We ran r2SCAN+rVV10 on B2TeS2 [Cmcm] and found that its formation energy is -0.1 eV per atom.
When Ge2WO7 [P-1] is calculated with r2SCAN+rVV10, the energy above competing phases is 33 meV/atom.
We ran r2SCAN+rVV10 on Mn2Te2Se [P-3m1] and found that its volume is 24 Å³ per atom.
We ran r2SCAN+U on Ho2CrO5 [Pnma] (remark: 4f moments left out) and found that its largest atomic moment is 1.57 μB, its magnetisation is 0.00 T and its lead of parallel spins over the best other order is -1.1 meV per magnetic atom.
We ran r²SCAN on the (110) surface of Co3NiAlSi3 [P21] (non-spin-polarized) and found that its surface energy is 2.2 J/m².
When Mn3Se2S [R-3m] is calculated with r2SCAN+rVV10, the volume is 19 Å³ per atom.
We ran r²SCAN on InGe2As [I-42d] and found that its net magnetic moment is 0.0 μB per atom.
When MoPdAg2 [P2/m] is calculated with r²SCAN, the net magnetic moment is 0.0 μB per atom.
When FeVO3 [C2/m] is calculated with r²SCAN, the gain of the lowest order found, collinear or not, over the try's own is 0.0 meV per magnetic atom, the gain of a non-collinear order with the crystal held is 0.0 meV per magnetic atom, the gain of a non-collinear order over the lowest collinear one is 0.0 meV per magnetic atom, the gain of a non-coplanar order over the lowest flat or collinear one is 0.0 meV per magnetic atom, the lead of the lowest order, collinear or not, over parallel spins is 52 meV per magnetic atom and the magnetisation with spins free to turn is 0.69 T.
When CrSnSeO4 [P1] is calculated with r2SCAN+U+rVV10, the volume is 14 Å³ per atom.
We ran r²SCAN on Co6AgAl [R-3m] and found that its largest atomic moment is 2.04 μB, its magnetisation is 1.34 T, its size of the spin polarisation at Fermi level is 66 % and its lead of parallel spins over the best other order is 103 meV per magnetic atom.
When Ti2Nb3Fe10Sn5 [Imm2] is calculated with r²SCAN, the bulk modulus is 137 GPa.